formula & space group & method & formation energy [eV/atom] \\
\hline
monoclinic Y4In2O & P21/m, monoclinic & r²SCAN & -1.3 \\